DFT results

reaction Pt(CH3)2(cod)* → Pt(CH3)(cod)* + CH3* on Si-terminated PtSi(011) (axes b < a < c), cod: 1,5-cyclooctadiene
functional: rev-vdW-DF2
remark: this method missed its lab check; it probably has a faster way to split; DFT didn't follow the whole path
E_TS − E_IS, with the adsorbed reactant as initial state: 0.39 eV
apparent activation energy relative to the gas-phase reactant: -1.63 eV

the reaction Rh(acac)2* → Rh(CH3C(O)CHC(CH2)O)(acac)* + H* on Si-terminated MnP-type RhSi(011) (axes b < a < c), acac: acetylacetonate
functional: rev-vdW-DF2
C-H bond length in the transition state (breaking bond): 1.51 Å
magnitude of the imaginary frequency at the transition state in the rigid-slab approximation: 959 cm-1
net QTAIM charge on the adsorbate in the transition state: -2.13 e
zero-point vibrational energy correction to the forward reaction barrier: -0.16 eV

reaction of WOF4 with HCl to form WOClF3 and HF in the gas phase
functional: transition-state theory with Eckart tunneling on PW6B95-D3(BJ)//ωB97X-D3(BJ)
remark: the same calculation in ωB97M-V missed its lab check on rates
base-10 logarithm of the limiting high-pressure rate constant k_∞ in cm³ molecule⁻¹ s⁻¹ at 100 °C: -20.5
base-10 logarithm of the limiting high-pressure rate constant k_∞ in cm³ molecule⁻¹ s⁻¹ at 200 °C: -19.0
base-10 logarithm of the limiting high-pressure rate constant k_∞ in cm³ molecule⁻¹ s⁻¹ at 300 °C: -17.9
base-10 logarithm of the limiting high-pressure rate constant k_∞ in cm³ molecule⁻¹ s⁻¹ at 400 °C: -17.1

amorphous SiO2 surface at a coverage of 4.1 OH per nm², C atom (in C2F3O2; bonded to 2 O and C) of the adsorbed product of the step OH* + CF3COOH → O2CCF3* + H2O, coverage 0.69 per nm²
functional: r²SCAN on r²SCAN+rVV10 geometries
remark: one small patch, and a learned potential made the glass; the surface is metastable, as it has a lower form; the product may have lower forms
ground-state Bader charge of C: 1.74 e